PBEsol gives NbZr3O (space group Pm-3m, cubic) a density of states within about 0.4 eV of the Fermi level of 0.905 states/eV per atom. r2SCAN gives CaLa2CSn (space group P4/mmm) a density of states within about 0.4 eV of the Fermi level of 0.282 states/eV per atom. r2SCAN predicts that Bi substituting for Hf (next to 2 S, 1 Se and 3 Te) in Hf3S2SeTe3 (space group Cm) (1 in 9) has a density of states within about 0.4 eV of the Fermi level of 0.190 states/eV per atom. r2SCAN predicts that a neutral Bi vacancy defect in BiBa2 (space group I4/mmm, tetragonal) (cell size N_atoms = 30) has a density of states within about 0.4 eV of the Fermi level of 0.734 states/eV per atom. PBEsol predicts that a C atom occupying a N lattice site (next to 1 Hf and 5 Ti) in ordered Hf0.25Ti0.75N (space group I4/mmm, tetragonal) (1 out of 16) has a density of states within about 0.4 eV of the Fermi level of 0.399 states/eV per atom. PBEsol gives a neutral Si-on-Pd antisite in HfPd2Si2 (space group I4/mmm) (25-atom cell) a density of states within about 0.4 eV of the Fermi level of 0.356 states/eV per atom. HSE06 gives neutral Hf on the vanadium site (site 2 of 3) in V3Nb2HfN6 (space group P3m1, trigonal) (cell size N_atoms = 48) (remark: doubtful: the average over energy may be far from the value at the Fermi level itself, and can even change the other way) a density of states within about 0.4 eV of the Fermi level of 0.229 states/eV per atom. r2SCAN+rVV10 gives ordered Hf0.5Ti0.5TaCr (space group C2/m, monoclinic) a density of states within about 0.4 eV of the Fermi level of 0.947 states/eV per atom. PBEsol gives Ti8HfVGe6 (space group I-42m) a density of states within about 0.4 eV of the Fermi level of 0.888 states/eV per atom and an energy of mixing from Ti4VGe3 and Ti4HfGe3 in the I4/mcm structure of -1.175 meV/atom. r2SCAN gives Zn substituting for Pd (site 1 of 5) in NbPd14Ag (space group P4/mmm) (1 in 28) a density of states within about 0.4 eV of the Fermi level of 0.933 states/eV per atom. HSE12s predicts that HfSb2 (space group I4/mcm) has a density of states within about 0.4 eV of the Fermi level of 0.237 states/eV per atom. r2SCAN predicts that a neutral interstitial O atom in Cu2Au4Sr3 (space group C2/m, monoclinic) (cell size N_atoms = 27) has a density of states within about 0.4 eV of the Fermi level of 0.324 states/eV per atom. TM predicts that a neutral Cu vacancy in Pd7Cu (space group Fm-3m) (32-atom cell) (remark: doubtful) has a density of states within about 0.4 eV of the Fermi level of 1.409 states/eV per atom. HSE06 predicts that a Cu atom occupying an Au lattice site in Au2NiSc3 (space group P4/mmm, tetragonal) (1 out of 8) has a density of states within about 0.4 eV of the Fermi level of 0.519 states/eV per atom. r2SCAN predicts that SnTi2TaSe8 (space group P3m1, trigonal) has a density of states within about 0.4 eV of the Fermi level of 0.331 states/eV per atom. PBEsol gives MnAl3 (space group Fmmm) a density of states within about 0.4 eV of the Fermi level of 0.425 states/eV per atom, a spin polarisation near the Fermi level of -5.60 %, a shear modulus (Hill average) of 81.75 GPa, a Young's modulus (Hill average) of 201.9 GPa, a largest spin moment on one atom of 1.836 μB and a Poisson's ratio (Hill average) of 0.235. HSE06 gives neutral Pd on the Ag site in Ag2Pd5Zr (space group I4/mmm, tetragonal) (cell size N_atoms = 32) a density of states within about 0.4 eV of the Fermi level of 0.239 states/eV per atom. SCAN+rVV10 gives neutral Cr on the Ni site (next to 4 Cr and 8 Ni) in Ni6FeCr (space group P4/mmm, tetragonal) (cell size N_atoms = 32) a density of states within about 0.4 eV of the Fermi level of 0.769 states/eV per atom, a spin polarisation near the Fermi level of 3.45 %, a net spin moment of the cell of 39.27 μB and a largest spin moment on one atom of 3.165 μB. HSE06 predicts that InZn7Ca2 (space group P-4m2, tetragonal) has a density of states within about 0.4 eV of the Fermi level of 0.390 states/eV per atom. LDA gives NbAuAl (space group I4mm) a density of states within about 0.4 eV of the Fermi level of 0.501 states/eV per atom. LDA gives Pb substituting for Zr (6-fold site) in Zr3AlC2 MAX phase (space group P63/mmc) (1 in 18) a density of states within about 0.4 eV of the Fermi level of 0.364 states/eV per atom. r2SCAN gives neutral Bi on the Mn site in BiMn2Te (space group P-6m2, hexagonal) (cell size N_atoms = 32) (remark: doubtful: it relaxed to a cell whose proportions differ from the given one's by over 8%) a density of states within about 0.4 eV of the Fermi level of 0.417 states/eV per atom, a spin polarisation near the Fermi level of 15.83 %, a net spin moment of the cell of 65.44 μB and a largest spin moment on one atom of 4.505 μB. HSE06 predicts that a neutral W vacancy defect in SnMoW (space group I4/mmm, tetragonal) (cell size N_atoms = 30) has a density of states within about 0.4 eV of the Fermi level of 0.341 states/eV per atom. HSE12s predicts that a Re atom occupying a Sb lattice site in permingeatite (Cu3SbSe4) (1 out of 4) has a density of states within about 0.4 eV of the Fermi level of 0.172 states/eV per atom.